First-principles data

NbAsP (space group No. 129); PBEsol (remark: without LO-TO splitting); ω_max(Γ): 362 cm-1
ordered Sn0.25Si0.75 (space group No. 8); HSE06; atomic volume: 23.4 Å^3/atom
SnAl3Pd2 (space group No. 224); PBEsol; formation energy from the elements: -0.55 eV atom⁻¹
Zn4CdS3Te2 (space group No. 160), biaxially strained by +0.75% in the (11-20) plane; r²SCAN; lowest optical-branch frequency at the BZ center (negative for an imaginary mode): 28.92 cm-1
ordered In0.25Ga0.75As (space group No. 38); WC; ΔH_mix relative to InAs (P42/mnm) and GaAs (P42/mnm): 14.67 meV/atom
AlPt2Mg (space group No. 123); PBEsol; bulk modulus: 159 GPa
Ni2YGeP (space group No. 107); PBEsol+DMFT; max. long-lived d moment (PM state): 0.050 μB; max. instantaneous d moment: 0.973 μB; quasiparticle mass enhancement 1/Z: 1.163
CdLi2SiSe2Te2 (space group No. 42); r2SCAN+D3(BJ); static dielectric constant: 8.7